Simulation summary

| compound | symmetry | method | reflectivity at 450 nm [%] | reflectivity at 550 nm [%] | reflectivity at 633 nm [%] | reflectivity at 650 nm [%] |
|---|---|---|---|---|---|---|
| cubic ScIrPdSn | No. 216 | r2SCAN | 39 | 40 | 38 | 36 |
| orthorhombic Ca3Mg4Ag4 | No. 71 | r2SCAN | 74 | 76 | 82 | 83 |
| orthorhombic Mg5ZrAu6 | No. 71 | r2SCAN | 68 | 74 | 75 | 75 |
| EuAuP | P63/mmc | r2SCAN | 43 | 43 | 39 | 39 |
| monoclinic Ti4IrZn | No. 12 | r2SCAN | 51 | 60 | 60 | 60 |
| monoclinic Y3SnSe2 | No. 15 | r2SCAN+rVV10 | 36 | 35 | 34 | 34 |
| rhombohedral Pt2AuGe4 | No. 166 | r2SCAN | 60 | 57 | 64 | 65 |
| hexagonal strontium digermanide | No. 186 | r2SCAN | 49 | 44 | 45 | 45 |